Calculated properties

## Li₂PdAu(110) surface (Fm3̄m, cubic)
r2SCAN results
surface energy per unit area: 0.94 J m⁻²